Simulation summary

Within BEEF-vdW, AgCuZn2 intermetallic (space group I-4m2, #119) is found to have a ρ0 × λ (∥ c) of 12.32 10⁻¹⁶ Ω m².
PtPbF6 (space group R-3) was studied in N12, where its electron effective mass m* equals 1.40 m_0.
La2AlCd (space group Cmmm) was studied in DFT-HSE06, where its average volume per atom equals 29 Å³ per atom.
Sc2Ge (space group P63/mmc) was studied in DFT (LDA), where its D(E) averaged from about 0.2 eV below to about 0.2 eV above EF equals 1.389 states/eV per atom.